Simulation summary

We ran r2SCAN+rVV10 on a single Na adatom on bare InAs(110) and found that its shortest adatom–As bond length at the saddle point of the hop with the lowest activation energy is 2.91 Å, its vertical distance above the clean surface's outermost atom at the saddle of the minimum-barrier hop is 0.57 Å, its Bader partial charge at the lowest-barrier hop's transition state is 0.86 e and its abs(μ_spin) on the adatom (Hirshfeld, easiest-hop saddle) is 0.04 μ_B.